Simulation summary

compound; symmetry; method; magnetic moment [Bohr magnetons per atom]
orthorhombic AlCuRbF6; Pnma; r2SCAN+U; 0.0
RbPbCrCl6; P312; r2SCAN+U+rVV10; 0.0
tetragonal AgPd6V; P4/mmm; DFT-r2SCAN; 0.0
Ba2Cu2AlF11; P32; r2SCAN+U; 0.0
tetragonal GaPt15Mn4; P4/mmm; DFT-r2SCAN; 0.9
monoclinic Sn3ULi2Se6; C2/m; r2SCAN+rVV10; 0.0
orthorhombic FeFr3Br5; Ibam; r2SCAN+U+rVV10; 0.4
tetragonal RuV2Ta3; P4/mmm; DFT-r2SCAN; 0.0